Calculated properties

## wurtzite aluminum nitride in P6_3mc, point defect Na_Al, charge -1, spin 1/2, about Cs symmetry, nucleus: N with 4 Al at 1.88 to 1.90 Å, 2.83 Å from the atom with the most spin, mean of 2 alike
r2SCAN on HSE06 geometries results
¹⁴N nuclear quadrupole coupling constant: -0.08 MHz
site spin magnetisation (Voronoi-cell integration): 0.050 electrons